| compound | functional | remark | result |
|---|---|---|---|
| NaTaO3/La0.5Bi0.5AlO3 on NaTaO3(001) | a dielectric-dependent hybrid + SOC | - | ΔE_v (NaTaO3 relative to La0.5Bi0.5AlO3) -0.388 eV; theoretical energy gap of NaTaO3 4.48 eV; theoretical energy gap of La0.5Bi0.5AlO3 4.57 eV |
| AlxGa1−xN (x = 0.5)–In0.25Al0.625Ga0.125N heterointerface on a (0001) GaN substrate | HSE06 + SOC | this method failed a lab check: barrier for holes | ΔE_v (Al0.5Ga0.5N relative to In0.25Al0.625Ga0.125N) -0.185 eV |